First-principles data

## amorphous Ga-Zn-O with Ga:Zn = 1:1, Ga atom (neighbours O at 1.84, 1.84 and 1.87 Å; nearest metal Ga at 3.02 Å; 2.84 Å from the defect) with the most spin in its sphere at an O vacancy holding one H (charge 0; as H on metal; the missing O was bonded to 2 Ga and 2 Zn; nearest metals Zn at 1.8 Å, Ga at 2.1 Å, Zn at 2.6 Å, Ga at 2.8 Å and Zn at 3.1 Å)
DFT-r2SCAN results
remark: not checked against measurements; a learned potential made the glass; it may ionize in a larger cell; this method's Ga and In couplings were 30 to 70% too small in two measured radicals; the isotropic part lacks core polarization; this form is never the stable one in HSE06
isotropic average Tr(A)/3 of the ⁶⁹Ga hyperfine tensor: 2422 MHz
smallest-magnitude principal value of the ⁶⁹Ga hyperfine tensor: 2367 MHz
intermediate-magnitude principal value of the ⁶⁹Ga hyperfine tensor: 2368 MHz
gallium-69 principal hyperfine parameter A of largest magnitude: 2530 MHz

## amorphous Ga-Zn-O with Ga:Zn = 1:2, Ga atom (neighbours O at 1.85, 1.92, 1.94, 2.05 and 2.08 Å; nearest metal Ga at 2.79 Å; 5.01 Å from the defect) at an O vacancy holding one H (charge 0; as H on metal; the missing O was bonded to 4 Zn; nearest metals Zn at 1.5 Å, Zn at 1.6 Å, Zn at 1.8 Å, Zn at 2.4 Å and Zn at 3.5 Å)
DFT-r2SCAN results
remark: not checked against measurements; a learned potential made the glass; this method's Ga and In couplings were 30 to 70% too small in two measured radicals; the isotropic part lacks core polarization; this form is never the stable one in HSE06
isotropic average Tr(A)/3 of the ⁶⁹Ga hyperfine tensor: 36.8 MHz
smallest-magnitude principal value of the ⁶⁹Ga hyperfine tensor: 34.5 MHz
intermediate-magnitude principal value of the ⁶⁹Ga hyperfine tensor: 35.0 MHz
gallium-69 principal hyperfine parameter A of largest magnitude: 40.9 MHz

## amorphous Ga-Zn-O with Ga:Zn = 2:1, Ga atom (neighbours O at 1.85, 1.88, 1.89, 1.97 and 2.04 Å; nearest metal Zn at 2.85 Å; 3.62 Å from the defect) at an O vacancy (charge +1; the missing O was bonded to 2 Ga and 1 Zn; nearest metals Ga at 1.6 Å, Zn at 1.8 Å, Ga at 3.1 Å, Zn at 3.3 Å and Ga at 3.5 Å)
LAK on r2SCAN geometries results
remark: not checked against measurements; a learned potential made the glass; the isotropic part lacks core polarization; this form is never the stable one in HSE06
isotropic average Tr(A)/3 of the ⁶⁹Ga hyperfine tensor: 32.8 MHz
smallest-magnitude principal value of the ⁶⁹Ga hyperfine tensor: 30.8 MHz
intermediate-magnitude principal value of the ⁶⁹Ga hyperfine tensor: 32.1 MHz
gallium-69 principal hyperfine parameter A of largest magnitude: 35.6 MHz

## amorphous In-Ga-Zn oxide (In:Ga:Zn = 1:1:2), Ga atom (neighbours O at 1.81, 1.82 and 1.86 Å; nearest metal Ga at 2.85 Å; 1.35 Å from the defect) at an O vacancy with one H 3.4 Å away (charge 0; as H on metal; the missing O was bonded to 2 Ga and 1 Zn; the metals nearest to the vacant site are Ga at 1.3 Å, Ga at 2.0 Å, Zn at 2.6 Å, Zn at 3.1 Å and Zn at 3.4 Å)
LAK on r2SCAN geometries results
remark: not checked against measurements; a learned potential made the glass; the isotropic part lacks core polarization; this form is never the stable one in HSE06
isotropic average Tr(A)/3 of the ⁶⁹Ga hyperfine tensor: 331 MHz
smallest-magnitude principal value of the ⁶⁹Ga hyperfine tensor: 283 MHz
intermediate-magnitude principal value of the ⁶⁹Ga hyperfine tensor: 287 MHz
gallium-69 principal hyperfine parameter A of largest magnitude: 423 MHz

## Ga₂O₃ in the amorphous phase, Ga atom (neighbours O at 1.86, 1.88, 1.89 and 1.92 Å; nearest metal Ga at 2.99 Å; 3.99 Å from the defect) at an O vacancy with one H 3.0 Å away (charge 0; as H on metal; the missing O was bonded to 3 Ga; the metals nearest to the vacant site are Ga at 1.2 Å, Ga at 1.8 Å, Ga at 2.5 Å, Ga at 3.1 Å and Ga at 3.2 Å)
HSE06 on r2SCAN geometries results
remark: not checked against measurements; a learned potential made the glass; this method's Ga and In couplings were 30 to 70% too small in two measured radicals; the isotropic part lacks core polarization; this form is never the stable one in HSE06
isotropic average Tr(A)/3 of the ⁶⁹Ga hyperfine tensor: 34.3 MHz
smallest-magnitude principal value of the ⁶⁹Ga hyperfine tensor: 32.1 MHz
intermediate-magnitude principal value of the ⁶⁹Ga hyperfine tensor: 33.0 MHz
gallium-69 principal hyperfine parameter A of largest magnitude: 37.7 MHz

## amorphous In-Ga-Zn-O (In:Ga:Zn = 2:1:2), Ga atom (neighbours O at 1.84, 1.90, 1.93 and 1.98 Å; H at 1.89 Å; nearest metal Zn at 2.89 Å; 1.89 Å from the defect) at an O vacancy holding one H (charge 0; as H on metal; the missing O was bonded to 2 In and 1 Ga; nearest metals Ga at 1.6 Å, In at 1.7 Å, Ga at 3.3 Å, In at 3.4 Å and Zn at 3.5 Å)
DFT-r2SCAN results
remark: not checked against measurements; a learned potential made the glass; it may ionize in a larger cell; this method's Ga and In couplings were 30 to 70% too small in two measured radicals; the isotropic part lacks core polarization; this form is never the stable one in HSE06
isotropic average Tr(A)/3 of the ⁶⁹Ga hyperfine tensor: 43.5 MHz
smallest-magnitude principal value of the ⁶⁹Ga hyperfine tensor: 37.1 MHz
intermediate-magnitude principal value of the ⁶⁹Ga hyperfine tensor: 38.4 MHz
gallium-69 principal hyperfine parameter A of largest magnitude: 54.9 MHz

## amorphous In-Ga-O with In:Ga = 1:2, Ga atom (neighbours O at 1.82, 1.86, 1.88 and 1.89 Å; nearest metal Ga at 3.04 Å; 2.93 Å from the defect) at an O vacancy with one H 3.7 Å away (charge 0; as H on metal; the missing O was bonded to 3 Ga; the metals nearest to the vacant site are Ga at 1.7 Å, In at 2.2 Å, In at 2.3 Å, In at 3.0 Å and Ga at 3.4 Å)
LAK on r2SCAN geometries results
remark: not checked against measurements; a learned potential made the glass; the isotropic part lacks core polarization; this form is never the stable one in HSE06
isotropic average Tr(A)/3 of the ⁶⁹Ga hyperfine tensor: 94.0 MHz
smallest-magnitude principal value of the ⁶⁹Ga hyperfine tensor: 90.0 MHz
intermediate-magnitude principal value of the ⁶⁹Ga hyperfine tensor: 91.0 MHz
gallium-69 principal hyperfine parameter A of largest magnitude: 101 MHz

## InGaZnO₄ in the amorphous phase, Ga atom (neighbours O at 1.88, 1.92, 1.98, 2.03 and 2.04 Å; nearest metal Zn at 3.06 Å; 5.62 Å from the defect) at an O vacancy with one H 2.5 Å away (charge 0; as H on metal; the missing O was bonded to 2 In and 2 Zn; the metals nearest to the vacant site are In at 2.3 Å, Zn at 2.4 Å, Zn at 2.4 Å, In at 2.8 Å and Zn at 2.9 Å)
LAK on r2SCAN geometries results
remark: not checked against measurements; a learned potential made the glass; it may ionize in a larger cell; the isotropic part lacks core polarization; this form is never the stable one in HSE06
isotropic average Tr(A)/3 of the ⁶⁹Ga hyperfine tensor: 164 MHz
smallest-magnitude principal value of the ⁶⁹Ga hyperfine tensor: 161 MHz
intermediate-magnitude principal value of the ⁶⁹Ga hyperfine tensor: 161 MHz
gallium-69 principal hyperfine parameter A of largest magnitude: 170 MHz

## amorphous In-Ga-Zn oxide (In:Ga:Zn = 3:1:1), Ga atom (neighbours O at 1.85, 1.85 and 2.03 Å; nearest metal In at 3.17 Å; 3.23 Å from the defect) with the most spin in its sphere at an O vacancy holding one H (charge 0; as H on metal; the missing O was bonded to 2 In and 2 Zn; nearest metals Zn at 1.8 Å, In at 2.1 Å, Zn at 2.5 Å, In at 2.5 Å and Zn at 3.7 Å)
HSE06 on r2SCAN geometries results
remark: not checked against measurements; a learned potential made the glass; it may ionize in a larger cell; this method's Ga and In couplings were 30 to 70% too small in two measured radicals; the isotropic part lacks core polarization; this form is never the stable one in HSE06
isotropic average Tr(A)/3 of the ⁶⁹Ga hyperfine tensor: 3766 MHz
smallest-magnitude principal value of the ⁶⁹Ga hyperfine tensor: 3689 MHz
intermediate-magnitude principal value of the ⁶⁹Ga hyperfine tensor: 3689 MHz
gallium-69 principal hyperfine parameter A of largest magnitude: 3920 MHz

## amorphous Ga-Zn oxide (Ga:Zn = 5:1), Ga atom (neighbours O at 1.87, 1.88 and 1.90 Å; nearest metal Ga at 2.86 Å; 1.7 Å from the defect) with the most spin in its sphere at an O vacancy with one H 2.9 Å away (charge 0; as H on metal; the missing O was bonded to 3 Ga; the metals nearest to the vacant site are Ga at 1.7 Å, Ga at 1.8 Å, Ga at 2.2 Å, Ga at 3.4 Å and Ga at 3.4 Å)
LAK on r2SCAN geometries results
remark: not checked against measurements; a learned potential made the glass; the isotropic part lacks core polarization; this form is never the stable one in HSE06
isotropic average Tr(A)/3 of the ⁶⁹Ga hyperfine tensor: 2417 MHz
smallest-magnitude principal value of the ⁶⁹Ga hyperfine tensor: 2343 MHz
intermediate-magnitude principal value of the ⁶⁹Ga hyperfine tensor: 2344 MHz
gallium-69 principal hyperfine parameter A of largest magnitude: 2565 MHz

## amorphous In-Ga-Zn-O (In:Ga:Zn = 1:3:6), Ga atom (neighbours O at 1.88, 1.90 and 1.90 Å; H at 2.13 Å; nearest metal Zn at 2.72 Å; 1.7 Å from the defect) with the most spin in its sphere at an O vacancy with one H 2.3 Å away (charge 0; as H on metal; the missing O was bonded to 1 Ga and 2 Zn; the metals nearest to the vacant site are Ga at 1.7 Å, Zn at 1.8 Å, Zn at 2.2 Å, Zn at 2.6 Å and Ga at 3.2 Å)
LAK on r2SCAN geometries results
remark: not checked against measurements; a learned potential made the glass; the isotropic part lacks core polarization; this form is never the stable one in HSE06
isotropic average Tr(A)/3 of the ⁶⁹Ga hyperfine tensor: 2396 MHz
smallest-magnitude principal value of the ⁶⁹Ga hyperfine tensor: 2325 MHz
intermediate-magnitude principal value of the ⁶⁹Ga hyperfine tensor: 2327 MHz
gallium-69 principal hyperfine parameter A of largest magnitude: 2535 MHz